Calculated properties

We ran r2SCAN on Ca$_2$Cu$_3$Al (P6$_3$/mmc) and found that its density of states within about 0.4 eV of the Fermi level is 0.451 states/eV per atom.
When Hf$_5$NbB$_4$ (P4/m) is calculated with HSE06, the density of states within about 0.4 eV of the Fermi level is 0.590 states/eV per atom and the energy of mixing from Nb3B2 and Hf3B2 in the P4/mbm structure is -5.599 meV/atom.
We ran BLYP on Nb substituting for Zr in Zr2Ag3 (I4/mmm) (1 in 10) and found that its density of states within about 0.4 eV of the Fermi level is 0.576 states/eV per atom.
We ran HSE06 on a neutral rhodium vacancy defect in Mg$_6$RhPt (C2/m) (cell size N$_{atoms}$ = 32) and found that its density of states within about 0.4 eV of the Fermi level is 0.293 states/eV per atom.
We ran PBEsol on a lead atom occupying an indium lattice site in InAu$_2$Sb (Pmmn) (doped with 25% lead) and found that its density of states within about 0.4 eV of the Fermi level is 0.391 states/eV per atom.
We ran HSE12s on HfPd (Cmcm) and found that its density of states within about 0.4 eV of the Fermi level is 0.511 states/eV per atom.
When a nitrogen atom occupying a carbon lattice site (site 2 of 3) in Ti$_6$C$_5$F (C2/m) (1 out of 20) is calculated with HISS, the density of states within about 0.4 eV of the Fermi level is 0.237 states/eV per atom.
When TiPtNiZn (I$\bar{4}$m2) is calculated with r2SCAN+SOC (remark: doubtful: the average over energy may be far from the value at the Fermi level itself, and can even change the other way), the density of states within about 0.4 eV of the Fermi level is 0.570 states/eV per atom.
We ran r2SCAN+SOC on a neutral N-on-C antisite in Hf2Nb4CN5 (P3m1) (48-atom cell) and found that its density of states within about 0.4 eV of the Fermi level is 0.287 states/eV per atom.
When MgHf$_2$In$_3$ (P4/mmm) is calculated with LDA, the density of states within about 0.4 eV of the Fermi level is 0.506 states/eV per atom.
We ran r2SCAN on a neutral molybdenum vacancy defect (site 2 of 3) in NbMo$_3$Se$_6$Te$_2$ (P3m1) (cell size N$_{atoms}$ = 36) and found that its density of states within about 0.4 eV of the Fermi level is 0.431 states/eV per atom.
When PdAu$_3$Ag$_5$Sn$_3$ (P3m1) is calculated with HSE06, the density of states within about 0.4 eV of the Fermi level is 0.290 states/eV per atom.